Calculated properties

* MgPb2 [P-6m2]: PET-OMAD-S (machine-learned potential) volume 27.3 Å³/atom
* K1 Na1 [Pm-3m]: PBE volume 51.7 Å³/atom